We ran HISS on Y₂AlN₃ in Immm and found that its theoretical smallest direct gap is 2.906 eV.
When NdTaSbO in P4/nmm is calculated with SevenNet-l3i5 (machine-learned potential), the lowest optical phonon at the zone centre (negative if imaginary) is 45.81 cm⁻¹.
We ran MS-PBEl on Ba2CaNbO6 in C2/m (-4.5% uniaxial strain along [100], other dimensions held) and found that its density of states within about 0.2 eV of the Fermi level is 0.921 states/eV per atom.
We ran LDA on ZrSe2 in P63mc (on the lattice of TiSe2) and found that its density of states within about 0.2 eV of the Fermi level is 0.257 states/eV per atom.
When In₂Ga₂S₃Se in P3m1 is calculated with PBEsol+D3(BJ), the theoretical smallest direct gap is 0.905 eV.
We ran r2SCAN+rVV10 on CuAuAl₂S₄ in I4̄ (remark: doubtful: it includes the strain energy of another functional's geometry) and found that its energy of formation is -0.9 eV/atom.
We ran HSE06 on CuAlSeS in Pm (remark: doubtful: it includes the strain energy of another functional's geometry) and found that its energy of mixing from CuAlSe2 and CuAlS2 in the P42/m structure is 1.319 meV/atom.
When RbKAuAs in Amm2 is calculated with OFR2, the energy relative to the P21/m structure is 4.34 meV/atom.
When NaBrF₂ in P6₃/mmc (under an applied pressure of 12 GPa) is calculated with HSE06, the theoretical band gap is 2.4 eV.
When NaC2S2 in C2/m is calculated with r²SCAN (remark: without LO-TO splitting), the top optical phonon is 1483 cm-1.
We ran HSE12s on NbTiGe in I4/mmm and found that its theoretical band gap is 0.0 eV.
We ran rev-vdW-DF2 on Cd2Sc3InO8 in R-3m (-1.2% biaxial strain in the (0001) plane) and found that its theoretical smallest direct gap is 2.519 eV.